First-principles data

[DFT-r2SCAN] alpha-quartz silica, Al_Si-Na_i associate, in its lowest form at each charge (remark: not checked against measurements): relaxation volume (charge state +1, electron reservoir at the VBM) = 23.5 Å³, ΔV_rel (q = +1, E_F = E_C) = 38.4 Å³